Formula  Case  Functional  Remark  Resistance-area product [fΩ m²]  Mean reflection coefficient for electrons [%]  G/A (Landauer) [×10¹⁵ S/m²]
fcc-Rh(111)/O/fcc-Rh(111) with an interfacial O areal density of 28.4 nm⁻²  stack order from bottom to top, close-packed directions parallel, twin-related electrodes  PBEsol + Landauer transport  the same calculation in r2SCAN missed its lab check on sharp joins of pure metals; an idealized interface  3.15  87.2  0.2768
Σ13(431)[-111] symmetric tilt GB in fcc Ir  -  PBEsol + Landauer transport  the same calculation in r2SCAN missed its lab check  0.624  55.8  0.8953
hcp Ru(0001) / one sheet of 2H-TaS2 / hcp Ru(0001) junction  bottom first, surface-cell ratio 13:9:13, strained no more than 1.3%, each crystal rotated 14° then 14° from the previous one measured between close-packed rows, zigzag rows of the sheet  LAK + Landauer transport  the same calculation in r2SCAN missed its lab check on sharp joins of pure metals; an idealized interface  6.86  92.0  0.1341
the Σ79 (11 1 6)[11-2] symmetric tilt grain boundary in bcc W  -  r2SCAN + Landauer transport  this method missed its lab check  1.30  52.3  0.4032